{"compound": "amorphous InGaZnO4 with a surface OH density of 6.9 nm⁻²", "system": "band of the antisymmetric C-H stretch of CH3 bonded to C (4 modes per cell) at the reacting site after the step O-AlMe(OiPr)* + H2O → O-Al(OH)(OiPr)* + CH4 (earlier: AlMe2(OiPr) monomer binds at O-H and loses Me as CH4), lateral cell size 1.2 nm²", "method": "r²SCAN+rVV10", "remark": "such values missed their lab check in r2SCAN+rVV10; one small patch, and a learned potential made the glass; the product may have lower forms", "harmonic frequency ω of the band's lowest-frequency mode [cm^-1]": 3076, "highest harmonic normal-mode frequency within the band [cm^-1]": 3110}
{"compound": "α-cristobalite SiO2(101) with 4.9 single silanols per nm²", "system": "band of the antisymmetric C-H stretch of CH3 bonded to O (4 modes per cell) at the reacting site after the step O-Hf(OMe)3* + H2S → O-Hf(OMe)2(SH)* + MeOH (earlier: Hf(OMe)4 monomer binds at O-H and loses OMe as MeOH), 1.6 nm² cell", "method": "r²SCAN+rVV10", "remark": "such values missed their lab check in r2SCAN+rVV10; the product may have lower forms", "harmonic frequency ω of the band's lowest-frequency mode [cm^-1]": 3060, "highest harmonic normal-mode frequency within the band [cm^-1]": 3073}
{"compound": "bare (0001)-oriented Ru", "system": "band of the in-plane vibration of H bonded to three Ru (the lower in wavenumber of 2 such; 3 modes per cell) at the reacting site before the step SiH2* → SiH* + H* (earlier: SiH4 dissociates at its bond to H, then the fragment gives H to the face), lateral cell size 1.0 nm²", "method": "r²SCAN+rVV10", "remark": "such values missed their lab check in r2SCAN+rVV10; one H had left the Si atom beforehand, which the equation doesn't show", "harmonic frequency ω of the band's lowest-frequency mode [cm^-1]": 691, "highest harmonic normal-mode frequency within the band [cm^-1]": 697}
{"compound": "otherwise H-passivated (110) surface of Si", "system": "band of the bend of SiH bonded to Ge and two Si (2 modes per cell) beside the reacting site before the step SiHCl3(g) → SiHCl2* + Cl* (at two bonded surface atoms (bare Ge and bare Ge)), lateral cell size 1.3 nm²", "method": "r²SCAN+rVV10", "harmonic frequency ω of the band's lowest-frequency mode [cm^-1]": 609, "highest harmonic normal-mode frequency within the band [cm^-1]": 640}
{"compound": "bare (111)-oriented Ir", "system": "band of the C-H stretch of CH3 bonded to N (mixed with the antisymmetric C-H stretch of CH3 bonded to N; the higher in wavenumber of 2 such; 3 modes per cell) at the reacting site after the step Ti(NMe2)4 → Ti(NMe2)3* + NMe2*, lateral cell size 1.0 nm²", "method": "r²SCAN+rVV10", "remark": "such values missed their lab check in r2SCAN+rVV10; the product may have lower forms", "harmonic frequency ω of the band's lowest-frequency mode [cm^-1]": 2987, "highest harmonic normal-mode frequency within the band [cm^-1]": 2994}
{"compound": "hydroxylated monoclinic HfO2(-111), with 2.3 terminal OH and 2.3 bridging OH per nm²", "system": "band of the bend of CH bonded to two C and Ru (the 5th highest in wavenumber of 6 such; 2 modes per cell) at the reacting site after the step O-H* + RuCp2 → O-Ru(C5H5)* + CpH, 1.3 nm² cell", "method": "r²SCAN+rVV10", "remark": "such values missed their lab check in r2SCAN+rVV10; the product may have lower forms", "harmonic frequency ω of the band's lowest-frequency mode [cm^-1]": 915, "highest harmonic normal-mode frequency within the band [cm^-1]": 927}